Computed values

r2SCAN ΔSCF predicts that a native O interstitial (O(i)) in sapphire (aluminum(III) oxide) (charge -2, atom: Al with 6 O at 1.78 to 2.09 Å, 3.9 Å from the defect) (remark: such values missed their lab check, which had only other elements) has a binding-energy shift of the Al 2p photoemission peak from its position in the defect-free material of -0.92 eV, an initial-state component of the aluminum 2p XPS chemical shift, referenced to the defect-free host of -0.92 eV and a final-state relaxation contribution to the Al 2p BE shift from the perfect-lattice value of 0.00 eV.